Simulation summary

| formula | space group | functional | result |
|---|---|---|---|
| orthorhombic CoTa | Pnma | DFT (r2SCAN) | bare conduction-electron plasma energy Ep 1.91 eV; minimum Drude plasma frequency over polarization directions 1.52 eV; lowest plasmon frequency 19.41 eV; total solar absorptance of an opaque surface 43 %; daylight transmission at 10 nm thickness 15 %; width of the photon-energy range with hyperbolic dispersion 0.00 eV |
| tetragonal CuRh2Zr | P4/mmm | DFT (r2SCAN) | mean imaginary dielectric constant ε₂ due to interband transitions at wavelengths of 800 to 2500 nm 22 |
| tetragonal GaCoSr2N | P4/mmm | DFT (r2SCAN) | imaginary part of the dielectric constant due to interband transitions at 3 eV 7.0; imaginary part of the dielectric constant due to interband transitions at 5 eV 3.9 |
| triclinic BiGd3O7 | P-1 | DFT (r2SCAN) | average net Bader charge per Gd atom 2.18 e; average net Bader charge per Bi atom 2.60 e; average net Bader charge per O atom -1.30 e |
| tetragonal Al2Ru3Ti | P4/mmm | DFT (r2SCAN) | lightness in the CIE L*a*b* color space 72; CIE 1976 a* coordinate -2; CIELAB yellow-blue coordinate b* -7; C*ab 7 |
| hexagonal Bi3Zn3Zr10 | P-62m | DFT (r2SCAN) | mean imaginary dielectric constant ε₂ due to interband transitions at wavelengths of 800 to 2500 nm 37 |
| TiFeAs | P4/nmm | DFT (r2SCAN) | magnetic moment per atom 0.0 Bohr magnetons per atom |
| cubic potassium hexachloromanganate(IV) | Fm-3m | hybrid DFT (HSE06) | size of the largest magnetic moment inside any manganese atomic sphere 3.18 Bohr magnetons |